Simulation summary

Within HSE06-D3(BJ)//r2SCAN+rVV10 with a ωB97M-V cluster correction, the etch step (*O)SiF3 + HCl(g) → *OH + SiClF3(g) (HCl breaking the last Si-O back bond; once the site has reacted with 1 HF) on amorphous SiO2 with 4.1 F per nm² (at the Si that starts bonded to F at 1.56, F at 1.57, F at 1.57 and O at 1.61 Å, whose 1.61 Å bond breaks, 1.45 nm² cell) (remark: r2SCAN+rVV10 missed its lab check on barriers; one patch of a glass that a learned potential made; one site of one small amorphous model; the surface is metastable, as it has a lower form) is found to have an intrinsic activation barrier (referenced to the adsorbed reactants) of 1.45 eV, an E<sub>TS</sub> (relative to separated reactants) of 1.26 eV and an E(TS) − E(adsorbed products) of 1.35 eV.
Within optB88-vdW//r2SCAN+rVV10, the reaction SiH4 → SiH3* + H* (opening one of the surface's Si-Si bonds) on Si(100)-(2×1) with two H per dimer, one on each dimer atom (lateral cell area: 1.18 nm²) (remark: r2SCAN+rVV10 missed its lab check on barriers) is found to have a ΔE‡ (from the adsorbed state) of 2.28 eV and an apparent activation energy relative to the separated reactants of 2.01 eV.